Simulation summary

When Rb2AuRhF6 [Fm-3m] is calculated with PET-MAD-S 1.6+D3(BJ) (machine-learned potential), the energy of formation is -2.07 eV/atom.
When ScAgSe2 [No. 156] is calculated with r2SCAN, the energy of formation is -1.27 eV/atom.
We ran MACE-MPA-0 (machine-learned potential) on In2CO [No. 166] and found that its energy of formation is -0.04 eV/atom.
We ran r²SCAN+D3(BJ) on SnIn3Ag12 [No. 123] and found that its energy of formation is -0.03 eV/atom.
We ran PET-OMAD-S (machine-learned potential) on Ir6NbTi5 [No. 71] and found that its energy of formation is -0.82 eV/atom.
When CdAuSrGe2 [No. 119] is calculated with PBEsol, the energy of formation is -0.45 eV/atom.
We ran PBEsol on Sn3GeTe4 [No. 160] and found that its energy of formation is -0.22 eV/atom.
When HgMoO4 [P2/c] is calculated with HSE06, the energy of formation is -1.40 eV/atom.
When InAu6Cr [No. 123] (ferromagnetic) is calculated with r2SCAN, the energy of formation is -0.09 eV/atom.
When NbZrSe2Te2 [No. 164] is calculated with HSE06 (remark: doubtful: it includes the strain energy of another functional's geometry), the energy of formation is -0.91 eV/atom.
We ran SCAN+rVV10 on Bi2S2Te [No. 139] and found that its energy of formation is -0.07 eV/atom.
We ran SevenNet-0 (machine-learned potential) on C4H4Br2 [P-1] (remark: doubtful: it includes the strain energy of another functional's geometry) and found that its energy of formation is -0.03 eV/atom.